Computed values

formula & system & theory & remark & result \\
\hline
Ga-Zn-O in the amorphous phase (Ga:Zn at. ratio 2:1) & O atom (bonded to 2 Ga and 1 Zn; 3.19 Å from the defect) at an O vacancy (charge 0; the missing O was bonded to 3 Ga; nearest metals Ga at 1.4 Å, Ga at 1.5 Å, Ga at 2.8 Å, Ga at 3.4 Å and Ga at 3.6 Å) & r2SCAN & not checked against measurements; a learned potential made the glass; includes a lasting rearrangement of the glass; with the core hole its sign may differ & initial-state oxygen 1s core-electron binding energy minus its mean value in the film without defects -0.24 eV; initial-state O 1s core-level shift (CLS) from the same atom's binding energy in the pristine structure -0.35 eV \\
In-Ga-O in the amorphous phase (In:Ga at. ratio 2:1) & O atom (bonded to 2 In and 2 Ga; 3.95 Å from the defect) at an O vacancy (charge 0; the missing O was bonded to 3 In; nearest metals In at 1.7 Å, In at 2.0 Å, In at 2.2 Å, In at 3.2 Å and In at 3.3 Å) & r2SCAN & not checked against measurements; a learned potential made the glass; with the core hole its sign may differ & initial-state oxygen 1s core-electron binding energy minus its mean value in the film without defects 0.42 eV; initial-state O 1s core-level shift (CLS) from the same atom's binding energy in the pristine structure 0.16 eV \\
In-Zn-O in the amorphous phase (In:Zn at. ratio 1:2) & O atom (bonded to 2 In and 2 Zn; 3.83 Å from the defect) at an O vacancy (charge +2; the missing O was bonded to 2 In and 2 Zn; nearest metals In at 2.2 Å, Zn at 2.2 Å, In at 2.3 Å, Zn at 2.8 Å and Zn at 3.4 Å) & r2SCAN & not checked against measurements; a learned potential made the glass; without the cell's charged background, about 0.2 eV higher per unit of positive charge; with the core hole its sign may differ & initial-state oxygen 1s core-electron binding energy minus its mean value in the film without defects 0.44 eV; initial-state O 1s core-level shift (CLS) from the same atom's binding energy in the pristine structure -0.15 eV \\
amorphous 2:1:3 indium-gallium-zinc oxide & O atom (bonded to 2 Ga and 1 Zn; 3.10 Å from the defect) at interstitial H (charge +1; as a hydroxyl; nearest metals Ga at 2.5 Å, In at 2.5 Å, Ga at 2.8 Å, Zn at 2.9 Å and In at 2.9 Å) & r2SCAN & not checked against measurements; a learned potential made the glass; without the cell's charged background, about 0.2 eV higher per unit of positive charge; with the core hole its sign may differ & initial-state oxygen 1s core-electron binding energy minus its mean value in the film without defects 0.43 eV; initial-state O 1s core-level shift (CLS) from the same atom's binding energy in the pristine structure -0.02 eV \\
In-Zn-O in the amorphous phase (In:Zn at. ratio 1:1) & O atom (bonded to 1 In and 3 Zn; 2.86 Å from the defect) at an O vacancy (charge +2; the missing O was bonded to 4 In; nearest metals In at 2.6 Å, In at 2.7 Å, In at 2.7 Å, In at 2.8 Å and Zn at 3.4 Å) & r2SCAN & not checked against measurements; a learned potential made the glass; includes a lasting rearrangement of the glass; without the cell's charged background, about 0.2 eV higher per unit of positive charge; with the core hole its sign may differ & initial-state oxygen 1s core-electron binding energy minus its mean value in the film without defects -0.20 eV; initial-state O 1s core-level shift (CLS) from the same atom's binding energy in the pristine structure 0.10 eV \\
amorphous 3:1:1 indium-gallium-zinc oxide & O atom (bonded to 2 In and 2 Ga; to 2 In and 1 Ga without the defect; 3.38 Å from the defect) at interstitial H (charge -1; as a hydroxyl; nearest metals Ga at 2.5 Å, In at 2.7 Å, Ga at 2.7 Å, In at 2.9 Å and Ga at 3.1 Å) & r2SCAN & not checked against measurements; a learned potential made the glass; it may ionize in a larger cell; metals trap two of the electrons, and in HSE06 such forms are almost never as stable as charge +1; includes a lasting rearrangement of the glass; without the cell's charged background, about 0.2 eV higher per unit of positive charge; with the core hole its sign may differ & initial-state oxygen 1s core-electron binding energy minus its mean value in the film without defects 0.01 eV; initial-state O 1s core-level shift (CLS) from the same atom's binding energy in the pristine structure -0.53 eV \\
amorphous 2:3:1 indium-gallium-zinc oxide & O atom (bonded to 1 In, 2 Ga and 1 Zn; to 1 In, 1 Ga and 1 Zn without the defect; 3.61 Å from the defect) at an O vacancy holding one H (charge -1; as H on metal; the missing O was bonded to 1 In, 2 Ga and 1 Zn; nearest metals Zn at 1.6 Å, Ga at 2.0 Å, Ga at 2.1 Å, In at 2.5 Å and Ga at 2.9 Å) & r2SCAN & not checked against measurements; a learned potential made the glass; it may ionize in a larger cell; metals trap two of the electrons, and in HSE06 such forms are almost never as stable as charge +1; without the cell's charged background, about 0.2 eV higher per unit of positive charge; with the core hole its sign may differ & initial-state oxygen 1s core-electron binding energy minus its mean value in the film without defects -0.29 eV; initial-state O 1s core-level shift (CLS) from the same atom's binding energy in the pristine structure 0.18 eV \\
Ga-Zn-O in the amorphous phase (Ga:Zn at. ratio 5:1) & O atom (bonded to 2 Ga and 1 Zn; 3.46 Å from the defect) at an O vacancy (charge 0; the missing O was bonded to 3 Ga; nearest metals Ga at 1.5 Å, Ga at 1.8 Å, Ga at 2.4 Å, Zn at 3.2 Å and Ga at 3.5 Å) & r2SCAN & not checked against measurements; a learned potential made the glass; with the core hole its sign may differ & initial-state oxygen 1s core-electron binding energy minus its mean value in the film without defects 0.09 eV; initial-state O 1s core-level shift (CLS) from the same atom's binding energy in the pristine structure 0.22 eV \\
amorphous In-Ga-Zn oxide (In:Ga:Zn = 1:4:1) & O atom (neighbours Ga at 1.85 Å (which has 4 O), Ga at 1.87 Å (4 O), In at 2.28 Å (6 O); 2.49 Å from the defect) at an O vacancy (charge 0; the missing O was bonded to 2 Ga and 1 Zn; nearest metals Ga at 1.6 Å, Zn at 1.7 Å, Ga at 2.2 Å, Ga at 2.6 Å and In at 3.3 Å) & r2SCAN & not checked against measurements; a learned potential made the glass; with the core hole its sign may differ & initial-state oxygen 1s core-electron binding energy minus its mean value in the film without defects 0.20 eV; initial-state O 1s core-level shift (CLS) from the same atom's binding energy in the pristine structure 0.49 eV \\
amorphous In-Ga-Zn oxide (In:Ga:Zn = 2:1:1) & O atom (bonded to 1 In, 1 Ga and 1 Zn; 2.97 Å from the defect) at an O vacancy with one H 2.6 Å away (charge -1; as H on metal; the missing O was bonded to 2 In and 2 Zn; the metals nearest to the vacant site are Zn at 1.6 Å, In at 1.9 Å, In at 2.1 Å, Zn at 2.5 Å and Zn at 3.5 Å) & r2SCAN & not checked against measurements; a learned potential made the glass; metals trap two of the electrons, and in HSE06 such forms are almost never as stable as charge +1; without the cell's charged background, about 0.2 eV higher per unit of positive charge; with the core hole its sign may differ & initial-state oxygen 1s core-electron binding energy minus its mean value in the film without defects -0.28 eV; initial-state O 1s core-level shift (CLS) from the same atom's binding energy in the pristine structure 0.10 eV \\
amorphous 2:1:2 indium-gallium-zinc oxide & O atom (neighbours Ga at 1.85 Å (which has 4 O), Ga at 1.85 Å (4 O), In at 2.31 Å (5 O); 2.44 Å from the defect) at an O vacancy (charge 0; the missing O was bonded to 2 In and 2 Ga; nearest metals In at 1.9 Å, Ga at 2.1 Å, Ga at 2.2 Å, In at 2.4 Å and Zn at 2.9 Å) & r2SCAN & not checked against measurements; a learned potential made the glass; it may ionize in a larger cell; with the core hole its sign may differ & initial-state oxygen 1s core-electron binding energy minus its mean value in the film without defects 0.43 eV; initial-state O 1s core-level shift (CLS) from the same atom's binding energy in the pristine structure 0.56 eV \\
In-Ga-O in the amorphous phase (In:Ga at. ratio 1:5) & O atom (bonded to 3 Ga; 2.79 Å from the defect) at interstitial H (charge -1; as a hydroxyl; nearest metals Ga at 2.6 Å, Ga at 2.6 Å, Ga at 2.7 Å, Ga at 2.8 Å and Ga at 3.0 Å) & r2SCAN & not checked against measurements; a learned potential made the glass; metals trap two of the electrons, and in HSE06 such forms are almost never as stable as charge +1; includes a lasting rearrangement of the glass; without the cell's charged background, about 0.2 eV higher per unit of positive charge; with the core hole its sign may differ & initial-state oxygen 1s core-electron binding energy minus its mean value in the film without defects 0.44 eV; initial-state O 1s core-level shift (CLS) from the same atom's binding energy in the pristine structure -0.31 eV \\
amorphous In-Zn oxide (In:Zn = 1:5) & O atom (bonded to 1 In and 2 Zn; 1.76 Å from the defect) at interstitial H (charge +1; as a hydroxyl; nearest metals Zn at 2.2 Å, Zn at 2.4 Å, Zn at 2.4 Å, Zn at 2.7 Å and In at 2.7 Å) & r2SCAN & not checked against measurements; a learned potential made the glass; includes a lasting rearrangement of the glass; without the cell's charged background, about 0.2 eV higher per unit of positive charge; with the core hole its sign may differ & initial-state oxygen 1s core-electron binding energy minus its mean value in the film without defects -0.16 eV; initial-state O 1s core-level shift (CLS) from the same atom's binding energy in the pristine structure 0.45 eV \\
amorphous In-Ga-Zn oxide (In:Ga:Zn = 1:2:1) & O atom (bonded to 1 In, 1 Ga and 1 Zn; 2.71 Å from the defect) at interstitial H (charge -1; as H on metal; nearest metals Ga at 1.6 Å, Zn at 2.1 Å, In at 2.8 Å, Zn at 3.0 Å and Zn at 3.2 Å) & r2SCAN & not checked against measurements; a learned potential made the glass; usually not the lowest form at this charge; without the cell's charged background, about 0.2 eV higher per unit of positive charge; with the core hole its sign may differ & initial-state oxygen 1s core-electron binding energy minus its mean value in the film without defects -0.37 eV; initial-state O 1s core-level shift (CLS) from the same atom's binding energy in the pristine structure -0.07 eV \\
amorphous 3:2:1 indium-gallium-zinc oxide & O atom (bonded to 1 In, 1 Ga and 2 Zn; to 1 Ga and 2 Zn without the defect; 3.68 Å from the defect) at an O vacancy (charge 0; the missing O was bonded to 1 In, 1 Ga and 2 Zn; nearest metals Ga at 1.7 Å, Zn at 2.0 Å, In at 2.4 Å, Zn at 2.5 Å and Ga at 3.2 Å) & r2SCAN & not checked against measurements; a learned potential made the glass; with the core hole its sign may differ & initial-state oxygen 1s core-electron binding energy minus its mean value in the film without defects 0.15 eV; initial-state O 1s core-level shift (CLS) from the same atom's binding energy in the pristine structure 0.14 eV \\
am-Ga$_{2}$O$_{3}$ & O atom (bonded to 3 Ga; 3.81 Å from the defect) at interstitial H (charge -1; as H on metal; nearest metals Ga at 1.5 Å, Ga at 2.5 Å, Ga at 2.8 Å, Ga at 3.0 Å and Ga at 3.2 Å) & r2SCAN & not checked against measurements; a learned potential made the glass; usually not the lowest form at this charge; includes a lasting rearrangement of the glass; without the cell's charged background, about 0.2 eV higher per unit of positive charge; with the core hole its sign may differ & initial-state oxygen 1s core-electron binding energy minus its mean value in the film without defects -0.24 eV; initial-state O 1s core-level shift (CLS) from the same atom's binding energy in the pristine structure -0.03 eV \\
In-Zn-O in the amorphous phase (In:Zn at. ratio 5:1) & O atom (bonded to 2 In and 1 Zn; 3.25 Å from the defect) at interstitial H (charge -1; as H on metal; nearest metals In at 1.8 Å, In at 2.3 Å, In at 2.4 Å, In at 3.6 Å and In at 3.7 Å) & r2SCAN & not checked against measurements; a learned potential made the glass; usually not the lowest form at this charge; includes a lasting rearrangement of the glass; without the cell's charged background, about 0.2 eV higher per unit of positive charge; with the core hole its sign may differ & initial-state oxygen 1s core-electron binding energy minus its mean value in the film without defects -0.33 eV; initial-state O 1s core-level shift (CLS) from the same atom's binding energy in the pristine structure 0.14 eV \\
amorphous 3:1:2 indium-gallium-zinc oxide & O atom (bonded to 1 In, 1 Ga and 2 Zn; 3.93 Å from the defect) at interstitial H (charge -1; as a hydroxyl; nearest metals Ga at 2.4 Å, Ga at 2.5 Å, In at 2.6 Å, In at 2.7 Å and Zn at 3.2 Å) & r2SCAN & not checked against measurements; a learned potential made the glass; it may ionize in a larger cell; metals trap two of the electrons, and in HSE06 such forms are almost never as stable as charge +1; without the cell's charged background, about 0.2 eV higher per unit of positive charge; with the core hole its sign may differ & initial-state oxygen 1s core-electron binding energy minus its mean value in the film without defects -0.02 eV; initial-state O 1s core-level shift (CLS) from the same atom's binding energy in the pristine structure -0.13 eV \\
In-Zn-O in the amorphous phase (In:Zn at. ratio 2:1) & O atom (neighbours Zn at 2.05 Å (which has 5 O), In at 2.07 Å (5 O), In at 2.20 Å (5 O), In at 2.38 Å (6 O); 3.78 Å from the defect) at an O vacancy (charge 0; the missing O was bonded to 3 In and 1 Zn; nearest metals Zn at 1.8 Å, In at 1.8 Å, In at 2.5 Å, In at 2.7 Å and Zn at 3.8 Å) & r2SCAN & not checked against measurements; a learned potential made the glass; with the core hole its sign may differ & initial-state oxygen 1s core-electron binding energy minus its mean value in the film without defects 0.24 eV; initial-state O 1s core-level shift (CLS) from the same atom's binding energy in the pristine structure -0.48 eV \\
amorphous InGaZnO$_{4}$ quenched at 3 K/ps & O atom (bonded to 1 In and 2 Ga; 2.70 Å from the defect) at interstitial H (charge -1; as H on metal; nearest metals In at 1.8 Å, Zn at 2.5 Å, Ga at 2.9 Å, In at 3.1 Å and Ga at 3.1 Å) & r2SCAN & not checked against measurements; a learned potential made the glass; usually not the lowest form at this charge; includes a lasting rearrangement of the glass; without the cell's charged background, about 0.2 eV higher per unit of positive charge; with the core hole its sign may differ & initial-state oxygen 1s core-electron binding energy minus its mean value in the film without defects -0.31 eV; initial-state O 1s core-level shift (CLS) from the same atom's binding energy in the pristine structure -0.59 eV \\
Ga-Zn-O in the amorphous phase (Ga:Zn at. ratio 1:2) & O atom (bonded to 4 Zn; 2.48 Å from the defect) at an O vacancy (charge +2; the missing O was bonded to 4 Zn; nearest metals Zn at 1.9 Å, Zn at 2.1 Å, Zn at 2.4 Å, Zn at 3.0 Å and Zn at 3.3 Å) & r2SCAN & not checked against measurements; a learned potential made the glass; without the cell's charged background, about 0.2 eV higher per unit of positive charge; with the core hole its sign may differ & initial-state oxygen 1s core-electron binding energy minus its mean value in the film without defects -0.05 eV; initial-state O 1s core-level shift (CLS) from the same atom's binding energy in the pristine structure 0.36 eV \\
Ga-Zn-O in the amorphous phase (Ga:Zn at. ratio 1:1) & O atom (bonded to 2 Ga and 1 Zn; 2.74 Å from the defect) at interstitial H (charge -1; as H on metal; nearest metals Zn at 1.6 Å, Zn at 1.7 Å, Ga at 2.8 Å, Ga at 3.3 Å and Zn at 3.4 Å) & r2SCAN & not checked against measurements; a learned potential made the glass; usually not the lowest form at this charge; includes a lasting rearrangement of the glass; without the cell's charged background, about 0.2 eV higher per unit of positive charge; with the core hole its sign may differ & initial-state oxygen 1s core-electron binding energy minus its mean value in the film without defects -0.72 eV; initial-state O 1s core-level shift (CLS) from the same atom's binding energy in the pristine structure -0.55 eV \\
In-Ga-O in the amorphous phase (In:Ga at. ratio 1:1) & O atom (bonded to 3 Ga; 2.47 Å from the defect) at an O vacancy with one H 2.1 Å away (charge -1; as H on metal; the missing O was bonded to 3 Ga; the metals nearest to the vacant site are Ga at 1.7 Å, In at 1.7 Å, Ga at 2.7 Å, Ga at 3.3 Å and Ga at 3.4 Å) & r2SCAN & not checked against measurements; a learned potential made the glass; metals trap two of the electrons, and in HSE06 such forms are almost never as stable as charge +1; includes a lasting rearrangement of the glass; without the cell's charged background, about 0.2 eV higher per unit of positive charge; with the core hole its sign may differ & initial-state oxygen 1s core-electron binding energy minus its mean value in the film without defects 0.32 eV; initial-state O 1s core-level shift (CLS) from the same atom's binding energy in the pristine structure -0.17 eV \\
In-Ga-O in the amorphous phase (In:Ga at. ratio 1:2) & O atom (bonded to 2 Ga; to 1 In and 2 Ga without the defect; 1.43 Å from the defect) at an O vacancy (charge +2; the missing O was bonded to 1 In and 2 Ga; nearest metals In at 2.4 Å, Ga at 2.5 Å, Ga at 2.6 Å, Ga at 2.8 Å and Ga at 3.2 Å) & r2SCAN & not checked against measurements; a learned potential made the glass; includes a lasting rearrangement of the glass; without the cell's charged background, about 0.2 eV higher per unit of positive charge; with the core hole its sign may differ & initial-state oxygen 1s core-electron binding energy minus its mean value in the film without defects -0.65 eV; initial-state O 1s core-level shift (CLS) from the same atom's binding energy in the pristine structure -0.11 eV \\
amorphous 1:3:2 indium-gallium-zinc oxide & O atom (bonded to 1 In, 1 Ga and 1 Zn; 2.96 Å from the defect) at an O vacancy (charge 0; the missing O was bonded to 1 In and 2 Zn; nearest metals Zn at 1.8 Å, In at 1.8 Å, Zn at 1.8 Å, In at 3.4 Å and In at 3.4 Å) & r2SCAN & not checked against measurements; a learned potential made the glass; with the core hole its sign may differ & initial-state oxygen 1s core-electron binding energy minus its mean value in the film without defects -0.21 eV; initial-state O 1s core-level shift (CLS) from the same atom's binding energy in the pristine structure 0.11 eV \\
amorphous 1:1:2 indium-gallium-zinc oxide & O atom (bonded to 2 Ga and 1 Zn; 3.72 Å from the defect) at interstitial H (charge +1; as a hydroxyl; nearest metals Zn at 2.4 Å, Zn at 2.6 Å, Zn at 2.8 Å, Ga at 2.9 Å and In at 3.0 Å) & r2SCAN & not checked against measurements; a learned potential made the glass; includes a lasting rearrangement of the glass; without the cell's charged background, about 0.2 eV higher per unit of positive charge; with the core hole its sign may differ & initial-state oxygen 1s core-electron binding energy minus its mean value in the film without defects -0.09 eV; initial-state O 1s core-level shift (CLS) from the same atom's binding energy in the pristine structure 0.00 eV \\
amorphous In-Ga-Zn oxide (In:Ga:Zn = 5:1:6) & O atom (bonded to 2 In and 2 Zn; 2.94 Å from the defect) at an O vacancy holding one H (charge +1; as H on metal; the missing O was bonded to 2 In and 2 Zn; nearest metals In at 1.8 Å, In at 2.1 Å, Zn at 2.4 Å, Zn at 2.7 Å and Zn at 2.9 Å) & r2SCAN & not checked against measurements; a learned potential made the glass; includes a lasting rearrangement of the glass; without the cell's charged background, about 0.2 eV higher per unit of positive charge; with the core hole its sign may differ & initial-state oxygen 1s core-electron binding energy minus its mean value in the film without defects 0.03 eV; initial-state O 1s core-level shift (CLS) from the same atom's binding energy in the pristine structure -0.05 eV \\
amorphous 4:1:1 indium-gallium-zinc oxide & O atom (neighbours In at 2.12 Å (which has 6 O), In at 2.16 Å (6 O), In at 2.17 Å (6 O), In at 2.26 Å (5 O)), pristine structure from quench run 5 & r2SCAN & not checked against measurements; a learned potential made the glass & initial-state oxygen 1s core-electron binding energy minus its mean value in the film without defects 0.10 eV \\
amorphous 5:1:3 indium-gallium-zinc oxide & O atom (bonded to 4 In; 3.99 Å from the defect) at an O vacancy holding one H (charge +1; as H on metal; the missing O was bonded to 3 In and 1 Zn; nearest metals Zn at 1.9 Å, In at 2.1 Å, In at 2.2 Å, In at 2.8 Å and Zn at 3.0 Å) & r2SCAN & not checked against measurements; a learned potential made the glass; without the cell's charged background, about 0.2 eV higher per unit of positive charge; with the core hole its sign may differ & initial-state oxygen 1s core-electron binding energy minus its mean value in the film without defects 0.15 eV; initial-state O 1s core-level shift (CLS) from the same atom's binding energy in the pristine structure 0.09 eV \\
amorphous Ga-Zn oxide (Ga:Zn = 1:5) & O atom (bonded to 4 Zn; 3.86 Å from the defect) at an O vacancy (charge 0; the missing O was bonded to 4 Zn; nearest metals Zn at 1.5 Å, Zn at 1.8 Å, Zn at 1.9 Å, Zn at 2.5 Å and Zn at 3.3 Å) & r2SCAN & not checked against measurements; a learned potential made the glass; with the core hole its sign may differ & initial-state oxygen 1s core-electron binding energy minus its mean value in the film without defects -0.14 eV; initial-state O 1s core-level shift (CLS) from the same atom's binding energy in the pristine structure 0.28 eV \\
amorphous 1:1:4 indium-gallium-zinc oxide & O atom (bonded to 4 Zn; 3.91 Å from the defect) at interstitial H (charge -1; as a hydroxyl; nearest metals Ga at 2.5 Å, Zn at 2.6 Å, Zn at 2.6 Å, Zn at 2.9 Å and Ga at 2.9 Å) & r2SCAN & not checked against measurements; a learned potential made the glass; it may ionize in a larger cell; metals trap two of the electrons, and in HSE06 such forms are almost never as stable as charge +1; without the cell's charged background, about 0.2 eV higher per unit of positive charge; with the core hole its sign may differ & initial-state oxygen 1s core-electron binding energy minus its mean value in the film without defects -0.38 eV; initial-state O 1s core-level shift (CLS) from the same atom's binding energy in the pristine structure -0.16 eV \\
In-Ga-O in the amorphous phase (In:Ga at. ratio 3:1) & O atom (bonded to 3 In and 1 Ga; 2.90 Å from the defect) at an O vacancy holding two H (charge 0; as two H on metals; the missing O was bonded to 4 In; nearest metals In at 2.2 Å, In at 2.2 Å, In at 2.2 Å, In at 2.4 Å and In at 3.7 Å) & r2SCAN & not checked against measurements; a learned potential made the glass; with the core hole its sign may differ & initial-state oxygen 1s core-electron binding energy minus its mean value in the film without defects 0.16 eV; initial-state O 1s core-level shift (CLS) from the same atom's binding energy in the pristine structure -0.07 eV \\